Calculated properties

RuTi (Pm-3m), Sn migration by the vacancy mechanism, on Ti's site, paired with a vacancy of Ti | PBEsol on r2SCAN geometries (remark: not checked against measurements) | solute–vacancy binding enthalpy at 0 K (positive when the pair is bound): 0.05 eV
theta-aluminum(III) oxide, N<sub>O</sub>–N<sub>O</sub> complex, spin-1/2 center with net charge -1 and nearly C_2h symmetry, on one oxygen site with 3 Al neighbors at 1.79 Å on average and another with 3 at 1.79 Å on average | DD-PBE0 on HSE06 geometries (remark: this charge is never the stable one) | N↑ − N↓ summed over all Al atoms: 0.01 electrons | N↑ − N↓ summed over all N atoms: 0.95 electrons | N↑ − N↓ summed over all O atoms: 0.04 electrons
amorphous gallium zinc oxide with an atomic Ga:Zn ratio of 5:1, Ga atom (bonded to 5 O; to 4 O without the defect; 3.93 Å from the defect) at an O vacancy (charge +2; the missing O was bonded to 3 Ga; nearest metals Ga at 1.8 Å, Ga at 1.9 Å, Ga at 2.6 Å, Ga at 3.2 Å and Ga at 3.3 Å) | LAK on r2SCAN geometries (remark: such values missed their lab check; a learned potential made the glass; includes a lasting rearrangement of the glass) | NQCC C_Q for Ga-71: 25.5 MHz
abstraction Al(C<sub>2</sub>H<sub>5</sub>)<sub>3</sub>(g) + F(g) → Al(CH<sub>3</sub>CH)(C<sub>2</sub>H<sub>5</sub>)<sub>2</sub>(g) + HF(g) | ωB97X-D3(BJ) | C–H bond distance (reacting bond, first reactant): 1.11 angstrom | Mayer bond order (MBO) of the reactive C–H bond in the first reactant: 0.90 | Hirshfeld partial charge on the Al atom of the first reactant: 0.57 e | Hirshfeld atomic charge of the carbon at the reaction centre in the first reactant: -0.26 e
decomposition of surface-bound CH<sub>3</sub>CH<sub>2</sub>CH<sub>3</sub> to surface-bound CH<sub>3</sub>CHCH<sub>3</sub> and hydrogen adatom on W(110) | r2SCAN+rVV10//rev-vdW-DF2 (remark: not checked against measurements) | reaction energy relative to isolated adsorbed species, without coadsorbate interactions: -0.65 eV
Si on C's site near the interface of SiO2 on 4H-SiC(1-100), 5.6 Å into the 4H-SiC from interface 1, at a site bonded to 4 Si | HISS (remark: one site in one model; the same calculation in HSE06 missed its lab check) | (+2/+1) charge transition level above the VBM of 4H-SiC: 0.03 eV | (+1/0) charge transition level above the VBM of 4H-SiC: 0.61 eV
Zn<sub>4</sub>SeS<sub>3</sub> (P-43m, no. 215), Ta<sub>Zn</sub> defect, ordered compound, μ<sub>i</sub> set to the pure elements | HSE06 (remark: a hybrid suits this metal reservoir poorly; not checked against measurements) | defect formation energy of the -1 charge state for E<sub>F</sub> at the valence band edge: 6.28 eV
interstitial-type N defect near the boundary of non-crystalline HfO<sub>2</sub> on non-crystalline InGaZn<sub>4</sub>O<sub>7</sub>, 0.6 Å into the amorphous HfO2 from interface 2, bonded to 3 O at charge +5, bonded to 1 Hf + 1 In + 1 O + 1 Zn at charge -1 | HISS (remark: one site in one model; a metastable level in HSE06; includes a wider rearrangement of the stack; the defect moves or rebonds away from this site; not converged with the cell's size; the same calculation in HSE06 missed its lab check) | 0/-1 CTL referenced to the VBM of amorphous InGaZn<sub>4</sub>O<sub>7</sub>: 3.10 eV
tetragonal (P42/nmc) ZrO<sub>2</sub> co-doped with 6.25 at.% Mg and 12.5 at.% Ta (cation basis), stress-free, Zr<sub>26</sub>Ta<sub>4</sub>Mg<sub>2</sub>O<sub>64</sub> SQS supercell, one configuration | r2SCAN+rVV10 | average Born effective charge of Ta: 6.32 e | average Born effective charge of Zr: 5.41 e | average Born effective charge of Mg: 2.34 e | average Born effective charge of O: -2.67 e
CH<sub>3</sub>O adsorbed at Ru(10-15) with 1.2 nm⁻² of pre-adsorbed chd, 1.69 nm² cell, chd: 1,3-cyclohexadiene | optB88-vdW//rev-vdW-DF2 (remark: the same calculation in rev-vdW-DF2 missed its lab check on clean surfaces) | formation energy relative to CH<sub>4</sub>(g), H<sub>2</sub>O(g) and H<sub>2</sub>(g): -0.01 eV
a-InGaZnO<sub>4</sub> with 6.9 surface OH sites per nm², band of the wag of CH2 bonded to C and Zn (mixed with the rock of CH3 bonded to C; one mode per cell) at the reacting site before the step O-H* + O-ZnEt* → (O)2Zn* + C2H6 (earlier: ZnEt2 binds at O-H and loses Et as C2H6), computational cell 1.2 nm² in area | r2SCAN+rVV10 (remark: one small patch, and a learned potential made the glass) | assigned motion's contribution to the vibrational band: 50 %
V_Al–H complex near the a-Al<sub>2</sub>O<sub>3</sub>/a-InGaZnO<sub>4</sub> interface, 1.8 angstroms inside the Al<sub>2</sub>O<sub>3</sub> (amorphous) from interface 1 | TASK (remark: one site in one model; shallow levels aren't counted; the passivant doesn't stay bonded at the defect; its depth differs with its charge) | energetically favored charge state with the Fermi level at the top of the valence band of amorphous InGaZnO<sub>4</sub>: 0.00 e | charge state of lowest formation energy at the conduction band minimum of amorphous InGaZnO<sub>4</sub>: -2 e
baddeleyite-type hafnium(IV) oxide, N<sub>i</sub>–Si<sub>Hf</sub> complex, charge +2, spin 1/2, about C1 symmetry, nucleus: O with 1 Si at 1.64 Å and 2 Hf at 2.08 to 2.15 Å, 2.68 Å from the atom with the most spin | HSE06 | principal component of A(¹⁷O) with the smallest absolute value: -1.34 MHz | intermediate-magnitude principal value of the ¹⁷O hyperfine tensor: -1.38 MHz | largest-magnitude principal value of the ¹⁷O hyperfine tensor: -8.66 MHz | core-polarisation term of the isotropic ¹⁷O HFCC: 1.71 MHz
an intermediate of the gas-phase ligand exchange Ir(EtCp)(CO)2 + AlCl3 → IrCl(CO)2 + Al(EtCp)Cl2, singlet, with both the old and the new bonds | ωB97M-V//ωB97X-D3(BJ) (remark: not checked against measurements) | enthalpy relative to the separated reactants at 298 K: -18.1 kJ mol⁻¹
amorphous In-Ga oxide (In:Ga = 1:2), Ga atom (bonded to 4 O; 3.20 Å from the defect) at an O vacancy holding one H (charge +1; as H on metal; the missing O was bonded to 3 Ga; nearest metals Ga at 1.9 Å, Ga at 2.3 Å, Ga at 2.7 Å, Ga at 2.9 Å and Ga at 2.9 Å) | HSE06 on r2SCAN geometries (remark: such values missed their lab check; a learned potential made the glass) | NQCC C_Q for Ga-71: -21.2 MHz
zinc-blende boron monoarsenide, Be<sub>B</sub>–As<sub>B</sub> complex, ground-state structure at each charge state q | DD-r2SCAN (remark: not checked against measurements) | minimum principal component of the elastic dipole tensor for q = 0 (positive = expansive): 17.6 eV | intermediate eigenvalue of the elastic dipole tensor in charge state 0 (positive for lattice expansion): 22.2 eV | elastic dipole tensor, max. principal value (q = 0, > 0 for expansion): 22.2 eV
non-crystalline In<sub>2</sub>O<sub>3</sub>, O atom (bonded to 4 In; 2.81 Å from the defect) at an O vacancy (charge +2; the missing O was bonded to 4 In; nearest metals In at 2.1 Å, In at 2.1 Å, In at 2.6 Å, In at 3.0 Å and In at 3.5 Å) | LAK on r2SCAN geometries (remark: such values missed their lab check; a learned potential made the glass) | ¹⁷O QCC (C_Q): 2.11 MHz
exit-channel complex of the gas-phase MoOCl<sub>3</sub> + Zn(C<sub>2</sub>H<sub>5</sub>)<sub>2</sub> → MoO(C<sub>2</sub>H<sub>5</sub>)Cl<sub>2</sub> + Zn(C<sub>2</sub>H<sub>5</sub>)Cl ligand exchange, calculated as a doublet | PW6B95-D3(BJ)//ωB97X-D3(BJ) (remark: not checked against measurements) | enthalpy relative to the separated reactants at 298 K: -157.7 kJ mol⁻¹
isolated Sn adatom at the A step of stepped Pt(111) (square microfacet) | transition-state theory on r2SCAN+rVV10 with PBEsol's prefactor (remark: this method missed its lab check on barriers; the slab's magnetism may be an artefact; the prefactor is assumed, and may be tenfold off) | rate constant k(25 °C) per path for descent of the step by the exchange mechanism: 250 s⁻¹ | rate constant k(100 °C) per path for descent of the step by the exchange mechanism: 24000 s⁻¹ | rate constant k(250 °C) per path for descent of the step by the exchange mechanism: 4.2e+06 s⁻¹ | rate constant k(400 °C) per path for descent of the step by the exchange mechanism: 7.5e+07 s⁻¹
the gas-phase dissociation RuH(iPr-amd)(CO)2 → RuH(iPr-amd)(CO) + CO, iPr-amd: N,N'-diisopropylacetamidinato | B2GP-PLYP-D3(BJ)//ωB97X-D3(BJ) (remark: not checked against measurements) | D_0: 2.48 eV
cubic yttrium sesquioxide, Sn<sub>Y</sub> defect, Y site with 6 O ligands, mean bond length 2.28 Å, net spin moment 0 μB when the charge is -1 and 1 μB when it is -2 | HSE06 (remark: one charge is never the lowest (negative U); from an extrapolated curve; such values missed their lab check) | Franck–Condon relaxation energy in charge state -2 after a vertical transition from charge state -1: 1.19 eV | electron–phonon coupling strength (Huang–Rhys factor) in charge state -2, from the geometry of charge state -1: 56
hafnon (hafnium(IV) silicate), Er<sub>Si</sub> defect, dopant-favourable growth limit, (Δμ_Er, Δμ_Si) = (-8.2, -7.1) eV with respect to the elements | r2SCAN with HSE06 band edges + a polaron self-interaction correction (remark: not converged with the cell's size; the guest's 4f shell is frozen; not checked against measurements) | defect formation energy of the 0 charge state for E<sub>F</sub> at the valence band edge: 5.42 eV
gaseous PH2(hmds), name: (bis(trimethylsilyl)amino)phosphine | B2GP-PLYP-D3(BJ)//ωB97X-D3(BJ) (remark: not checked against measurements; the ion is at best metastable) | adiabatic EA with the anion optimized to a complex of weakly interacting fragments: -0.39 eV | VDE (anion optimizes to a loose complex of fragments): 2.11 eV
near-interfacial O_i defect in the SiO<sub>2</sub>-on-Si(001) structure (model #3), 0.1 Å into Si, measured from interface 1, 2 Si bonds (q = 0), 2 Si bonds (q = -2) | HSE06 (remark: one site in one model; one charge is only metastable; its rebonding leaves an atom further out short of a bond; this method missed its lab check; includes rebonding) | optical (vertical) transition level ε<sub>opt</sub>(-1→0) above the valence band edge of Si: 0.16 eV | E<sub>relax</sub> after vertical transition (-1 → 0): 3.68 eV | mass-weighted displacement ΔQ between charge states 0 and -1: 12.2 amu^½ Å
Al_4 on clean rutile TiO<sub>2</sub>(110), no reaction with the surface | HSE06+D3(BJ)//r2SCAN+rVV10 (remark: the same calculation in r2SCAN+rVV10 missed its lab check; an atom lies within the surface; the lowest form lies wholly beneath the top layer; the two forms lie at unlike depths, so it's no preference of shape; the program warned about an electronic state; depends on the slab's thickness) | relative energy of the upright or heaped isomer with respect to the flat-lying isomer: 5.05 eV
the reaction CHCHCHCHCCH* → CHCHCCHCCH* + H* on Ir(100) | r2SCAN+rVV10//rev-vdW-DF2 (remark: the same calculation in rev-vdW-DF2 missed its lab check) | reaction barrier measured from the adsorbed reactant: 0.64 eV
an extra He atom in amorphous Ta2N, in one cell, at the highest saddle of the easiest endless path, with nearby atoms Ta 1.82, Ta 2.05, Ta 2.19 Å away | r2SCAN (remark: a learned potential made the glass) | He Bader charge: -0.13 e | estimated helium partial volume v_He: 6.2 Å^3 | maximum host-atom displacement (Ta atom): 0.38 angstrom
β-Ga2O3 (C2/m), Zr on Ga's site next to interstitial O, charge -1, on the Ga site with 6 O at 1.94 to 2.07 Å | r2SCAN (remark: such values missed their lab check) | mean O 1s BE shift vs. defect-free bulk in the initial-state approximation (2 atoms 3.1 Å from the defect centre, higher-valued of 2 groups at this distance): -0.47 eV | mean initial-state O 1s binding energy shift of 2 atoms at 3.5 Å from the defect centre, relative to the pristine crystal: -0.48 eV
InAlP<sub>2</sub>, P-4m2 phase, with 3.12% of P replaced by C (6.8 × 10^20 cm^-3), non-SOC calculation, ordered alloy host at its undoped r2SCAN lattice constants, periodic neutral impurity array | TASK on r2SCAN geometries (remark: not checked against measurements) | hole–dopant coupling strength (RMS matrix element × cell volume, Δk = 0.55 Å⁻¹, 0.19 eV from the VBM): 30 eV Å³
AlH<sub>3</sub>Cl* dissociating to AlH<sub>2</sub>Cl* + H* on Al/Cu-terminated η2-CuAl(001) (b < c < a) | harmonic transition-state theory on optB88-vdW//rev-vdW-DF2 (remark: the same calculation in rev-vdW-DF2 missed its lab check on barriers) | log10 of the forward rate constant in s⁻¹ at 200 °C: 8.4 | log10 of the forward rate constant in s⁻¹ at 300 °C: 9.1 | log10 of the forward rate constant in s⁻¹ at 400 °C: 9.7 | log10 k<sub>b</sub> (s⁻¹ per site, unit coverages) at 300 °C: 10.3
hydrogen-terminated germanium (110) with one Ge-H bond per top-layer atom, etch step (*Ge)(*GeH)GeF2 + HF(g) + H2O(g) → (*GeH)GeF3 + *GeH + H2O(g) (HF breaking the Ge-Ge back bond, with H2O as the proton's relay; once the site has reacted with 1 HF), simulation box with 1.36 nm² in-plane area | r2SCAN+rVV10 (remark: this method missed its lab check on barriers; a higher saddle may lie on the way; other bonds change too) | activation energy E<sub>a</sub> with respect to the adsorbed reactant state: 4.03 eV | ΔE‡ measured from the separated reactants: 2.99 eV | reverse barrier from the adsorbed products: 2.62 eV
the aqueous cleavage of the Sc-N bond of ScF2(H2O)-NHSc(OH)2(H2O) (a cluster model of ScN) by H3PO4, 3 further explicit waters, etchant at 1 mol/L, a path on which the metal first binds the new group | PBE0-D3(BJ)/SMD//B3LYP-D4 (remark: this method missed its lab check; the metal has fewer neighbors than in many solids, so may react far more easily than its film; the metal may hold too few waters; ωB97M-V's barriers on metals are below measured ones; forms with a further bridge, which can be much lower, were left out) | Gibbs free energy barrier at 25 °C (largest rise from the reactants or any preceding minimum, including off-path minima): 56.0 kJ mol⁻¹ | log10 of the pseudo-first-order Eyring rate constant per bond in s⁻¹ at 25 °C and 1 mol/L etchant: 3.0